Relaxed structures from a DFT study of Fe on Si's site at the C core of the 90° Shockley partial in SiC (F-43m)

They can include metastable forms and reference structures, such as a clean host or a free molecule. Learned potentials proposed many of the starting structures, and made any amorphous part.

The defect in the perfect supercell (C288FeSi287, net moment 4 μB), relaxed in r2SCAN:
576
Lattice="16.0065 -15.0911 0 16.0065 15.0911 0 0 0 12.3218" pbc="T T T"
C 16.008 -13.204 0.001
Si 17.786 -12.575 0
C 12.45 -10.689 0.002
C 17.786 -10.689 -0.001
Si 14.228 -10.06 0
C 8.893 -8.174 0.001
C 14.228 -8.174 -0.001
Si 10.671 -7.545 0.001
C 10.671 -5.659 0
Si 7.115 -5.03 0.001
Si 12.449 -5.031 -0.001
C 7.115 -3.143 0
C 23.114 -3.132 0.003
C 28.466 -3.142 0.013
Si 3.559 -2.514 0.002
Si 8.893 -2.515 -0.001
Si 24.888 -2.492 0.022
C 3.558 -0.628 0.001
C 8.893 -0.629 -0.001
C 19.562 -0.628 0
C 24.89 -0.607 0.017
C 30.237 -0.627 0.004
Si 0.002 0.002 0.003
Si 5.337 0.001 0
Si 21.34 0.002 0.002
Si 26.674 0.004 0.007
C 16.007 1.886 -0.001
C 21.341 1.888 0.002
C 26.677 1.89 0.004
Si 17.785 2.515 0
Si 23.119 2.518 0.004
Si 28.456 2.516 0.003
C 17.786 4.402 0.001
C 23.12 4.404 0.003
Si 14.23 5.029 0
Si 19.564 5.031 0.002
Si 24.899 5.032 0.002
C 14.232 6.915 0.001
C 19.565 6.917 0.002
Si 16.01 7.545 0.002
Si 21.343 7.547 0.002
C 16.014 9.432 0.005
C 21.343 9.433 0.002
Si 12.48 10.064 0.014
Si 17.79 10.061 0.003
C 17.788 11.948 0.003
Si 14.234 12.579 0.007
C 10.744 9.423 0.053
Si 15.118 -12.575 1.542
C 15.118 -10.689 1.54
C 20.455 -10.687 1.537
Si 11.56 -10.06 1.542
Si 16.896 -10.06 1.539
C 11.56 -8.174 1.541
C 16.896 -8.174 1.538
C 22.236 -8.17 1.533
Si 8.004 -7.545 1.542
Si 13.339 -7.546 1.54
Si 18.675 -7.545 1.537
C 8.004 -5.659 1.541
C 13.338 -5.66 1.539
C 18.673 -5.658 1.536
C 24.017 -5.651 1.526
Si 9.782 -5.03 1.54
Si 15.116 -5.031 1.538
Si 20.452 -5.028 1.537
Si 25.795 -5.014 1.536
C 4.448 -3.143 1.542
C 9.782 -3.144 1.54
C 15.117 -3.145 1.538
C 20.45 -3.142 1.54
Si 6.226 -2.514 1.541
Si 11.56 -2.516 1.539
Si 16.894 -2.515 1.538
Si 22.226 -2.509 1.543
Si 27.569 -2.512 1.548
C 0.891 -0.627 1.543
C 6.226 -0.628 1.54
C 11.56 -0.63 1.538
C 16.895 -0.629 1.539
C 22.228 -0.623 1.544
C 27.567 -0.626 1.546
Si 2.669 0.001 1.541
Si 8.004 0.001 1.539
Si 13.339 -0.002 1.538
Si 18.673 0.001 1.54
Si 29.346 0.001 1.544
C 2.669 1.888 1.54
C 8.004 1.887 1.538
C 13.34 1.884 1.538
C 18.674 1.887 1.54
C 24.007 1.895 1.548
C 29.346 1.888 1.543
Si 4.448 2.517 1.539
Si 9.783 2.516 1.537
Si 15.118 2.514 1.539
Si 20.452 2.517 1.542
Si 25.787 2.518 1.545
C 9.783 4.404 1.535
C 15.119 4.4 1.54
C 20.453 4.403 1.542
C 25.788 4.404 1.543
Si 6.227 5.034 1.536
Si 11.563 5.028 1.537
Si 16.897 5.03 1.541
Si 22.231 5.032 1.543
C 11.566 6.914 1.539
C 16.898 6.917 1.542
C 22.232 6.918 1.542
Si 13.345 7.546 1.542
Si 18.676 7.546 1.543
Si 8.008 7.552 1.529
C 18.678 9.433 1.544
Si 15.132 10.062 1.549
Si 20.455 10.062 1.542
C 15.123 11.948 1.546
Si 16.9 12.578 1.544
C 25.788 -3.132 1.55
Si 24.004 0.012 1.551
C 13.363 9.433 1.555
C 16.007 -13.204 3.082
Si 17.786 -12.575 3.08
C 12.45 -10.689 3.082
C 17.786 -10.689 3.079
Si 14.228 -10.061 3.081
Si 19.565 -10.06 3.078
C 8.893 -8.174 3.082
C 14.228 -8.175 3.08
C 19.565 -8.173 3.076
Si 10.671 -7.545 3.081
Si 16.006 -7.546 3.078
Si 21.344 -7.544 3.074
C 10.671 -5.659 3.08
C 16.005 -5.66 3.078
C 21.343 -5.657 3.074
Si 7.115 -5.03 3.082
Si 12.449 -5.031 3.079
Si 17.783 -5.03 3.077
Si 23.123 -5.027 3.071
C 7.115 -3.143 3.081
C 12.449 -3.145 3.079
C 17.783 -3.144 3.078
C 23.119 -3.141 3.08
C 28.458 -3.144 3.087
Si 3.559 -2.514 3.083
Si 8.893 -2.515 3.08
Si 14.227 -2.516 3.078
Si 19.561 -2.514 3.079
Si 24.898 -2.51 3.089
C 3.558 -0.628 3.082
C 8.893 -0.629 3.079
C 14.228 -0.631 3.078
C 19.561 -0.627 3.081
C 24.897 -0.624 3.088
C 30.235 -0.628 3.084
Si 0.001 0 3.083
Si 5.336 0.001 3.08
Si 10.671 0 3.078
Si 16.006 -0.001 3.079
Si 21.339 0.003 3.083
Si 26.677 0.001 3.086
C 5.337 1.888 3.079
C 10.672 1.886 3.077
C 16.007 1.886 3.079
C 21.341 1.889 3.083
C 26.677 1.888 3.084
Si 7.115 2.517 3.078
Si 12.451 2.513 3.078
Si 17.785 2.516 3.08
Si 23.119 2.52 3.086
Si 28.456 2.515 3.083
C 7.115 4.403 3.076
C 12.452 4.399 3.078
C 17.786 4.402 3.081
C 23.12 4.405 3.084
Si 8.894 5.033 3.075
Si 14.23 5.029 3.08
Si 19.564 5.031 3.082
Si 24.899 5.032 3.083
C 8.894 6.92 3.072
C 14.232 6.915 3.083
C 19.565 6.918 3.083
Si 10.674 7.547 3.075
Si 16.01 7.545 3.083
Si 21.343 7.547 3.083
C 10.675 9.434 3.083
C 16.016 9.432 3.088
C 21.344 9.433 3.083
Si 12.456 10.061 3.084
Si 17.791 10.061 3.086
C 17.788 11.948 3.084
Si 14.23 12.576 3.085
Si 15.117 -12.576 4.622
C 15.117 -10.69 4.621
C 20.453 -10.689 4.618
Si 11.56 -10.061 4.622
Si 16.896 -10.061 4.62
C 11.56 -8.175 4.621
C 16.896 -8.175 4.618
C 22.232 -8.174 4.615
Si 8.004 -7.545 4.622
Si 13.338 -7.546 4.62
Si 18.674 -7.545 4.617
C 8.004 -5.659 4.622
C 13.338 -5.66 4.619
C 18.673 -5.659 4.616
C 24.009 -5.658 4.613
Si 9.782 -5.03 4.621
Si 15.115 -5.031 4.618
Si 20.451 -5.029 4.614
Si 25.787 -5.029 4.621
C 4.447 -3.143 4.623
C 9.782 -3.144 4.62
C 15.116 -3.145 4.618
C 20.451 -3.143 4.618
C 25.787 -3.143 4.628
Si 6.226 -2.515 4.621
Si 11.56 -2.516 4.619
Si 16.893 -2.515 4.618
Si 22.229 -2.514 4.62
Si 27.566 -2.516 4.628
C 0.889 -0.629 4.623
C 6.225 -0.628 4.62
C 11.56 -0.63 4.618
C 16.894 -0.629 4.619
C 22.229 -0.627 4.623
C 27.566 -0.629 4.626
Si 2.668 0 4.622
Si 8.004 0 4.619
Si 13.339 -0.003 4.618
Si 18.672 0.001 4.62
Si 24.008 0.001 4.627
Si 29.345 -0.001 4.625
C 2.668 1.887 4.621
C 8.004 1.887 4.618
C 13.34 1.883 4.617
C 18.673 1.887 4.621
C 24.009 1.888 4.625
C 29.345 1.886 4.623
Si 4.446 2.516 4.619
Si 9.783 2.515 4.617
Si 15.118 2.513 4.619
Si 20.451 2.517 4.623
Si 25.788 2.515 4.625
C 9.783 4.402 4.615
C 15.119 4.4 4.62
C 20.453 4.403 4.623
C 25.788 4.402 4.623
Si 6.225 5.031 4.617
Si 11.562 5.028 4.617
Si 16.897 5.03 4.622
Si 22.231 5.033 4.624
C 11.562 6.915 4.616
C 16.899 6.916 4.623
C 22.232 6.918 4.623
Si 8.004 7.546 4.613
Si 13.341 7.544 4.621
Si 18.676 7.546 4.623
C 13.341 9.431 4.627
C 18.678 9.432 4.625
Si 15.12 10.06 4.626
Si 20.455 10.062 4.623
C 15.118 11.947 4.626
Si 16.896 12.576 4.624
C 16.006 -13.206 6.162
Si 17.785 -12.576 6.161
C 12.449 -10.691 6.162
C 17.785 -10.69 6.16
Si 14.227 -10.062 6.161
Si 19.563 -10.061 6.158
C 8.893 -8.174 6.162
C 14.227 -8.175 6.16
C 19.562 -8.175 6.157
Si 10.671 -7.546 6.161
Si 16.005 -7.546 6.159
Si 21.34 -7.545 6.155
C 10.671 -5.66 6.161
C 16.003 -5.66 6.157
C 21.337 -5.659 6.153
Si 7.115 -5.03 6.162
Si 12.449 -5.031 6.16
Si 17.78 -5.03 6.155
Si 23.115 -5.031 6.151
C 7.114 -3.144 6.161
C 12.449 -3.145 6.159
C 17.782 -3.144 6.157
C 23.117 -3.144 6.16
C 28.454 -3.147 6.17
Si 3.557 -2.515 6.163
Si 8.893 -2.516 6.16
Si 14.227 -2.517 6.159
Si 19.56 -2.514 6.157
Si 24.896 -2.518 6.169
C 3.557 -0.629 6.162
C 8.893 -0.63 6.159
C 14.228 -0.631 6.159
C 19.561 -0.628 6.16
C 24.897 -0.631 6.167
C 30.233 -0.63 6.165
Si -0.001 -0.001 6.163
Si 5.335 0 6.161
Si 10.671 -0.002 6.158
Si 16.006 -0.001 6.16
Si 21.339 0.002 6.161
Si 26.676 -0.002 6.167
C 5.335 1.886 6.16
C 10.672 1.884 6.157
C 16.007 1.885 6.16
C 21.341 1.888 6.162
C 26.677 1.885 6.165
Si 7.114 2.514 6.159
Si 12.451 2.51 6.156
Si 17.785 2.515 6.161
Si 23.119 2.517 6.164
Si 28.455 2.514 6.164
C 7.114 4.401 6.157
C 12.453 4.393 6.154
C 17.786 4.401 6.162
C 23.12 4.403 6.163
Si 8.893 5.028 6.156
Si 14.23 5.027 6.159
Si 19.564 5.031 6.163
Si 24.899 5.031 6.163
C 8.893 6.915 6.154
C 14.231 6.914 6.16
C 19.565 6.917 6.163
Si 10.673 7.54 6.158
Si 16.009 7.544 6.163
Si 21.343 7.547 6.163
C 10.67 9.428 6.16
C 16.009 9.431 6.165
C 21.344 9.433 6.163
Si 12.448 10.058 6.167
Si 17.787 10.061 6.164
C 17.785 11.947 6.164
Si 14.226 12.574 6.167
Si 15.116 -12.578 7.703
C 15.116 -10.691 7.701
C 20.452 -10.69 7.699
Si 11.56 -10.062 7.703
Si 16.895 -10.062 7.7
C 11.56 -8.175 7.702
C 16.894 -8.176 7.699
C 22.229 -8.176 7.696
Si 8.004 -7.545 7.703
Si 13.338 -7.546 7.701
Si 18.671 -7.546 7.697
C 8.004 -5.659 7.702
C 13.338 -5.66 7.7
C 18.665 -5.66 7.694
C 23.998 -5.663 7.69
Si 9.782 -5.031 7.701
Si 15.116 -5.031 7.699
Si 20.44 -5.029 7.689
Si 25.774 -5.04 7.705
C 25.782 -3.152 7.715
C 4.447 -3.144 7.703
C 9.782 -3.144 7.7
C 15.116 -3.145 7.699
C 20.447 -3.143 7.696
Si 6.225 -2.515 7.702
Si 11.56 -2.516 7.7
Si 16.894 -2.516 7.699
Si 22.224 -2.512 7.698
Si 27.562 -2.522 7.712
C 0.888 -0.63 7.704
C 6.225 -0.629 7.701
C 11.56 -0.63 7.699
C 16.895 -0.629 7.7
C 22.228 -0.626 7.701
C 27.564 -0.634 7.708
Si 2.667 -0.001 7.702
Si 8.003 -0.001 7.7
Si 13.339 -0.002 7.699
Si 18.673 0.001 7.7
Si 24.006 0.002 7.704
Si 29.343 -0.003 7.706
C 2.667 1.886 7.701
C 8.003 1.884 7.698
C 13.34 1.883 7.698
C 18.674 1.887 7.701
C 24.008 1.888 7.704
C 29.344 1.884 7.704
Si 4.446 2.514 7.7
Si 9.782 2.511 7.697
Si 15.118 2.513 7.7
Si 20.452 2.516 7.703
Si 25.787 2.515 7.705
C 9.783 4.395 7.695
C 15.119 4.4 7.7
C 20.453 4.402 7.703
C 25.788 4.401 7.704
Si 6.224 5.029 7.697
Si 11.564 5.016 7.693
Si 16.897 5.03 7.702
Si 22.231 5.032 7.704
C 11.568 6.894 7.688
C 16.898 6.916 7.702
C 22.232 6.918 7.703
Si 8.001 7.542 7.693
Si 13.34 7.539 7.701
Si 18.676 7.546 7.703
C 13.341 9.427 7.705
C 18.676 9.432 7.704
Si 15.12 10.059 7.706
Si 20.454 10.061 7.703
C 15.115 11.945 7.707
Si 16.895 12.575 7.705
C 16.006 -13.206 9.243
Si 17.784 -12.577 9.241
C 12.449 -10.69 9.243
C 17.784 -10.691 9.24
Si 14.227 -10.062 9.242
Si 19.562 -10.061 9.239
C 8.893 -8.174 9.243
C 14.227 -8.175 9.241
C 19.561 -8.175 9.237
Si 10.671 -7.546 9.242
Si 16.006 -7.546 9.24
Si 21.338 -7.544 9.234
C 10.671 -5.66 9.241
C 16.004 -5.66 9.239
C 21.32 -5.658 9.224
Si 7.115 -5.03 9.242
Si 12.449 -5.031 9.24
Si 17.782 -5.031 9.237
Si 23.095 -5.026 9.218
C 7.114 -3.144 9.242
C 12.449 -3.145 9.24
C 17.783 -3.144 9.239
C 23.107 -3.141 9.237
Si 3.558 -2.515 9.243
Si 8.893 -2.516 9.241
Si 14.228 -2.516 9.239
Si 19.561 -2.514 9.239
C 3.557 -0.629 9.242
C 8.893 -0.63 9.24
C 14.228 -0.63 9.24
C 19.562 -0.628 9.241
C 24.894 -0.625 9.245
C 30.233 -0.632 9.246
Si -0.001 -0.002 9.244
Si 5.335 -0.001 9.241
Si 10.671 -0.002 9.239
Si 16.006 -0.001 9.24
Si 21.34 0.002 9.242
Si 26.675 -0.003 9.248
C 5.335 1.885 9.24
C 10.672 1.884 9.239
C 16.007 1.885 9.241
C 21.341 1.888 9.243
C 26.676 1.885 9.245
Si 7.114 2.513 9.239
Si 12.451 2.511 9.239
Si 17.785 2.515 9.242
Si 23.119 2.517 9.244
Si 28.455 2.514 9.244
C 7.113 4.398 9.237
C 12.452 4.395 9.238
C 17.786 4.401 9.242
C 23.12 4.403 9.244
Si 8.892 5.023 9.234
Si 14.23 5.027 9.24
Si 19.564 5.031 9.243
Si 24.899 5.031 9.243
C 8.893 6.906 9.228
C 14.231 6.914 9.241
C 19.565 6.917 9.243
Si 10.678 7.514 9.229
Si 16.009 7.544 9.243
Si 21.343 7.546 9.243
C 10.7 9.365 9.188
C 16.011 9.431 9.244
C 21.343 9.432 9.243
Si 17.788 10.06 9.244
C 17.786 11.947 9.244
Si 14.224 12.572 9.249
C 28.449 -3.153 9.255
Si 24.884 -2.519 9.251
Si 12.453 10.05 9.258
C 23.928 -5.668 10.742
Si 15.118 -12.576 10.783
C 15.117 -10.69 10.782
C 20.453 -10.69 10.779
Si 11.56 -10.061 10.783
Si 16.896 -10.061 10.781
C 11.56 -8.175 10.782
C 16.895 -8.175 10.78
C 22.229 -8.176 10.774
Si 8.004 -7.545 10.783
Si 13.338 -7.546 10.781
Si 18.674 -7.545 10.778
C 8.004 -5.659 10.783
C 13.338 -5.66 10.781
C 18.671 -5.659 10.778
Si 9.782 -5.03 10.782
Si 15.116 -5.031 10.78
Si 20.448 -5.029 10.774
Fe 25.788 -5.03 10.782
C 4.447 -3.144 10.783
C 9.782 -3.144 10.781
C 15.117 -3.145 10.78
C 20.449 -3.143 10.779
C 25.767 -3.063 10.819
Si 6.225 -2.515 10.782
Si 11.56 -2.516 10.78
Si 16.895 -2.516 10.78
Si 22.226 -2.511 10.781
Si 27.567 -2.52 10.801
C 0.89 -0.629 10.784
C 6.225 -0.629 10.781
C 11.56 -0.63 10.78
C 16.895 -0.629 10.78
C 22.229 -0.626 10.783
C 27.567 -0.626 10.789
Si 2.668 0 10.783
Si 8.004 0 10.78
Si 13.339 -0.002 10.78
Si 18.673 0 10.781
Si 24.007 0.004 10.789
Si 29.347 0 10.786
C 2.668 1.886 10.781
C 8.004 1.886 10.779
C 13.34 1.884 10.78
C 18.674 1.887 10.782
C 24.008 1.89 10.785
C 29.346 1.887 10.784
Si 4.447 2.515 10.78
Si 9.783 2.513 10.779
Si 15.118 2.514 10.781
Si 20.452 2.516 10.783
Si 25.788 2.516 10.785
C 9.784 4.4 10.777
C 15.119 4.4 10.781
C 20.453 4.403 10.783
C 25.788 4.402 10.784
Si 6.225 5.029 10.777
Si 11.565 5.023 10.778
Si 16.897 5.03 10.782
Si 22.231 5.032 10.784
C 11.569 6.906 10.775
C 16.898 6.916 10.783
C 22.232 6.918 10.783
Si 8.01 7.545 10.762
Si 13.345 7.541 10.782
Si 18.676 7.546 10.784
C 13.351 9.428 10.79
C 18.677 9.432 10.784
Si 15.126 10.059 10.786
Si 20.455 10.061 10.783
C 15.119 11.946 10.787
Si 16.897 12.576 10.785
Si 19.565 -10.059 12.319
C 19.565 -8.173 12.318
Si 16.006 -7.546 12.32
Si 21.345 -7.543 12.315
C 16.006 -5.659 12.32
C 21.339 -5.656 12.316
Si 17.783 -5.03 12.319
Si 23.122 -5.013 12.312
C 12.449 -3.145 12.32
C 17.783 -3.144 12.32
Si 14.228 -2.516 12.32
Si 19.561 -2.514 12.32
C 14.228 -0.63 12.32
Si 10.671 -0.001 12.32
Si 16.006 -0.001 12.32
C 5.337 1.888 12.32
C 10.672 1.886 12.319
Si 7.116 2.517 12.319
Si 12.451 2.512 12.32
C 7.117 4.404 12.317
C 12.452 4.398 12.32
Si 8.896 5.035 12.315
C 8.899 6.926 12.309
Si 10.683 7.545 12.308
